First-principles data

We ran HSE06 on Cs₄KNaAs₂ (space group P6̄m2, #187) and found that its crystal density is 3.601 g/cc, its avg. NN distance r_NN is 3.576 Å, its a-axis length is 5.741 Å, its lattice constant c is 12.01 Å and its mean interatomic distance between cesium and its 11 nearest neighbouring atoms is 3.891 Å. We ran r2SCAN on Mg4HgSeTe4 (space group I-4) and found that its crystal density is 4.551 g/cc, its avg. NN distance r_NN is 2.697 Å, its a-axis length is 10.07 Å, its lattice constant c is 6.380 Å and its mean interatomic distance between magnesium and its 4 nearest neighbouring atoms is 2.742 Å. We ran r2SCAN on CdHgZn₆TeSe₇ (space group Cm, #8) and found that its crystal density is 5.752 g/cc, its avg. NN distance r_NN is 2.491 Å, its a-axis length is 28.18 Å, its b lattice parameter is 4.119 Å, its lattice constant c is 7.123 Å and its β (conventional cell) is 104.6 degrees. We ran PBEsol on Mg₆Sn₂O (space group P3̄m1, #164) and found that its crystal density is 3.884 g/cc, its avg. NN distance r_NN is 2.366 Å, its a-axis length is 6.177 Å, its lattice constant c is 5.166 Å and its mean nearest-neighbour (NN) separation for magnesium is 2.160 Å. When CsRbTeCl4Br2 (space group I-4m2) is calculated with HSE06, the crystal density is 3.412 g/cc, the avg. NN distance r_NN is 2.861 Å, the mean interatomic distance between cesium and its 12 nearest neighbouring atoms is 3.822 Å and the mean interatomic distance between rubidium and its 12 nearest neighbouring atoms is 3.822 Å. We ran r2SCAN on Sc₂Mo₂BC₂ (space group P1, #1) and found that its crystal density is 5.588 g/cc, its avg. NN distance r_NN is 2.143 Å, its a-axis length is 5.755 Å, its b lattice parameter is 6.394 Å, its lattice constant c is 6.405 Å and its mean interatomic distance between carbon and its 2 nearest neighbouring atoms is 2.062 Å. We ran HSE06 on SiSO (space group I2₁2₁2₁, #24) and found that its crystal density is 2.247 g/cc, its avg. NN distance r_NN is 1.792 Å, its a-axis length is 4.802 Å, its b lattice parameter is 5.715 Å, its lattice constant c is 8.202 Å and its mean interatomic distance between sulfur and its 2 nearest neighbouring atoms is 2.112 Å. We ran r2SCAN on Hf₃Sc₃Au₈ (space group Amm2, #38) and found that its crystal density is 14.01 g/cc, its avg. NN distance r_NN is 2.844 Å, its a-axis length is 5.010 Å, its b lattice parameter is 5.016 Å, its lattice constant c is 21.18 Å and its mean interatomic distance between scandium and its 5 nearest neighbouring atoms is 2.868 Å. When SnPtS₄ (space group P2/m, #10) is calculated with r2SCAN+D3(BJ), the crystal density is 5.877 g/cc, the avg. NN distance r_NN is 2.422 Å, the mean interatomic distance between tin and its 6 nearest neighbouring atoms is 2.555 Å and the mean interatomic distance between platinum and its 6 nearest neighbouring atoms is 2.399 Å. When Pd₂Pt₃Te (space group C2/m, #12) is calculated with PBEsol, the crystal density is 15.99 g/cc, the avg. NN distance r_NN is 2.725 Å, the a-axis length is 8.315 Å, the b lattice parameter is 4.735 Å, the lattice constant c is 5.597 Å and the β (conventional cell) is 119.2 degrees. We ran r2SCAN on Mg₂La₄IrRh₅Ga₈ (space group Fmm2, #42) and found that its crystal density is 7.926 g/cc, its avg. NN distance r_NN is 2.678 Å, its a-axis length is 8.201 Å, its b lattice parameter is 8.546 Å, its lattice constant c is 22.34 Å and its mean interatomic distance between iridium and its 5 nearest neighbouring atoms is 2.553 Å. We ran HSE06 on Cs₂PbGeSb₂ (space group Cm, #8) and found that its crystal density is 5.461 g/cc, its avg. NN distance r_NN is 3.131 Å, its a-axis length is 29.14 Å, its b lattice parameter is 4.439 Å, its lattice constant c is 7.683 Å and its β (conventional cell) is 105.0 degrees. When LuScTa2O8 (space group P2) is calculated with r2SCAN, the crystal density is 8.102 g/cc, the avg. NN distance r_NN is 1.966 Å, the a-axis length is 4.919 Å, the b lattice parameter is 5.714 Å, the lattice constant c is 5.180 Å and the β (conventional cell) is 92.49 degrees. When NaLi₃PtO₄ (space group Cm, #8) is calculated with r2SCAN, the crystal density is 4.936 g/cc, the avg. NN distance r_NN is 1.959 Å, the a-axis length is 10.06 Å, the b lattice parameter is 3.765 Å, the lattice constant c is 6.970 Å and the β (conventional cell) is 129.5 degrees. When Ti10PdPt (space group C2/m) is calculated with PBEsol, the crystal density is 6.774 g/cc, the avg. NN distance r_NN is 2.703 Å, the a-axis length is 8.703 Å, the b lattice parameter is 6.461 Å, the lattice constant c is 7.140 Å and the β (conventional cell) is 107.7 degrees. When Ni₇PtSi₄ (space group I4̄2m, #121) is calculated with r2SCAN, the crystal density is 7.889 g/cc, the avg. NN distance r_NN is 2.282 Å, the a-axis length is 5.282 Å, the lattice constant c is 10.84 Å, the mean interatomic distance between platinum and its 10 nearest neighbouring atoms is 2.545 Å and the mean interatomic distance between nickel and its 10 nearest neighbouring atoms is 2.518 Å. We ran r2SCAN on V₄Ga₂BC (space group Pm, #6) and found that its crystal density is 6.304 g/cc, its avg. NN distance r_NN is 2.192 Å, its mean interatomic distance between carbon and its 6 nearest neighbouring atoms is 2.020 Å and its mean interatomic distance between boron and its 6 nearest neighbouring atoms is 2.061 Å. We ran r2SCAN on Hf₂TiVMo₈ (space group P4̄m2, #115) and found that its crystal density is 9.832 g/cc, its avg. NN distance r_NN is 2.777 Å, its a-axis length is 5.270 Å, its lattice constant c is 7.439 Å, its mean interatomic distance between vanadium and its 16 nearest neighbouring atoms is 3.117 Å and its mean interatomic distance between hafnium and its 16 nearest neighbouring atoms is 3.123 Å. When Sn6PbGeSi4 (space group C222) is calculated with r2SCAN, the crystal density is 5.258 g/cc, the avg. NN distance r_NN is 2.641 Å, the a-axis length is 6.143 Å, the b lattice parameter is 18.48 Å, the lattice constant c is 6.146 Å and the mean interatomic distance between germanium and its 4 nearest neighbouring atoms is 2.650 Å. We ran r2SCAN on Hf4Fe4Ir2Rh2AlIn3 (space group Fmm2) and found that its crystal density is 12.72 g/cc, its avg. NN distance r_NN is 2.675 Å, its a-axis length is 8.876 Å, its b lattice parameter is 8.894 Å, its lattice constant c is 12.56 Å and its mean interatomic distance between aluminum and its 8 nearest neighbouring atoms is 2.646 Å. We ran r2SCAN+D3(BJ) on Ta₃NbS₈ (space group R3̄m, #166) and found that its crystal density is 6.242 g/cc, its avg. NN distance r_NN is 2.463 Å, its a-axis length is 6.732 Å, its lattice constant c is 18.15 Å, its mean interatomic distance between tantalum and its 6 nearest neighbouring atoms is 2.463 Å and its mean interatomic distance between niobium and its 6 nearest neighbouring atoms is 2.478 Å. We ran r2SCAN on PdPtNiTe6 (space group P312) and found that its crystal density is 8.391 g/cc, its avg. NN distance r_NN is 2.627 Å, its a-axis length is 6.925 Å, its lattice constant c is 5.365 Å, its mean interatomic distance between palladium and its 6 nearest neighbouring atoms is 2.714 Å and its mean interatomic distance between platinum and its 6 nearest neighbouring atoms is 2.695 Å. We ran r2SCAN on Sc₆HfZr (space group Pmm2, #25) and found that its crystal density is 4.651 g/cc, its avg. NN distance r_NN is 3.178 Å, its a-axis length is 5.118 Å, its b lattice parameter is 6.587 Å, its lattice constant c is 5.713 Å and its mean interatomic distance between zirconium and its 12 nearest neighbouring atoms is 3.243 Å. When LaRh₃In₄ (space group Im3̄m, #229) is calculated with r2SCAN, the crystal density is 9.407 g/cc, the avg. NN distance r_NN is 2.962 Å, the a-axis length is 6.841 Å, the mean interatomic distance between rhodium and its 8 nearest neighbouring atoms is 2.962 Å and the mean interatomic distance between lanthanum and its 8 nearest neighbouring atoms is 2.962 Å. We ran r2SCAN on Ta₄Pt₂CoNiCu₄Al₄ (space group I4̄2m, #121) and found that its crystal density is 11.69 g/cc, its avg. NN distance r_NN is 2.592 Å, its mean interatomic distance between nickel and its 8 nearest neighbouring atoms is 2.612 Å and its mean interatomic distance between cobalt and its 8 nearest neighbouring atoms is 2.582 Å. When Y₂Ag₂Te₃S (space group Cm, #8) is calculated with r2SCAN, the crystal density is 6.055 g/cc, the avg. NN distance r_NN is 2.785 Å, the a-axis length is 9.588 Å, the b lattice parameter is 10.33 Å, the lattice constant c is 4.479 Å and the β (conventional cell) is 91.03 degrees. When FeMn₂CoNi₈ (space group P3̄1m, #162) is calculated with r2SCAN, the crystal density is 8.613 g/cc, the avg. NN distance r_NN is 2.480 Å, the a-axis length is 4.355 Å, the lattice constant c is 8.149 Å, the mean interatomic distance between cobalt and its 12 nearest neighbouring atoms is 2.519 Å and the mean interatomic distance between manganese and its 12 nearest neighbouring atoms is 2.524 Å. When NbMo₂ (space group Fd3̄m, #227) is calculated with r2SCAN, the crystal density is 9.220 g/cc, the avg. NN distance r_NN is 2.778 Å, the a-axis length is 7.431 Å and the mean interatomic distance between molybdenum and its 6 nearest neighbouring atoms is 2.627 Å. We ran r2SCAN on MnPtRhPd₆ (space group Cm, #8) (remark: not the ground state) and found that its crystal density is 12.33 g/cc, its avg. NN distance r_NN is 2.726 Å, its a-axis length is 11.69 Å, its b lattice parameter is 3.891 Å, its lattice constant c is 6.187 Å and its β (conventional cell) is 108.4 degrees. We ran r2SCAN on Ag7AuGe2Sb (space group Cm) and found that its crystal density is 10.09 g/cc, its avg. NN distance r_NN is 2.853 Å, its a-axis length is 15.20 Å, its b lattice parameter is 4.147 Å, its lattice constant c is 6.677 Å and its β (conventional cell) is 107.5 degrees. We ran r2SCAN on SbInO₃ (space group R3c, #161) and found that its crystal density is 5.984 g/cc, its avg. NN distance r_NN is 2.020 Å, its a-axis length is 5.965 Å, its lattice constant c is 15.38 Å and its mean interatomic distance between antimony and its 6 nearest neighbouring atoms is 2.561 Å. When Sr₂CaNi₉ (space group R3m, #160) is calculated with r2SCAN, the crystal density is 6.860 g/cc, the avg. NN distance r_NN is 2.548 Å, the a-axis length is 5.067 Å, the lattice constant c is 24.29 Å, the mean interatomic distance between calcium and its 16 nearest neighbouring atoms is 3.056 Å and the mean interatomic distance between strontium and its 16 nearest neighbouring atoms is 3.075 Å.